compound  space group  case  method  remark  result
AsAuPb  P213, #198  -  HSE06  -  theoretical Eg 0.00 eV
AgHf3Mn2  P4/mmm, #123  under 10 GPa pressure  OFR2  -  electronic DOS in a window of about ±0.2 eV centered on the Fermi energy 0.665 states/eV per atom
Cu4ZrSnTe6  Cm  -  PBEsol  -  atomic volume 27.8 Å³ per atom
C4MoSi2Ta  P3m1, #156  P3m1-type order, 40% pairs of dissimilar atoms  OFR2  doubtful: it includes the strain energy of another functional's geometry  relative energy taking the P3m1 atomic ordering with 20% unlike-species pairs as zero 100.9 meV/atom